compound	symmetry	case	method	density of states within about 0.2 eV of the Fermi energy [states/eV per atom]
AgZn4	Immm	(001) surface, 13.6 Å film	LDA	0.315